Simulation summary

Co1 Ge2 Hf1 (P4/nmm), under biaxial strain of +1.5% in the (110) plane by PBEsol+DMFT => largest lasting moment of a d shell in the paramagnet 0.207 μB, largest instantaneous moment of a d shell 1.414 μB, mass enhancement of the quasiparticles 1.254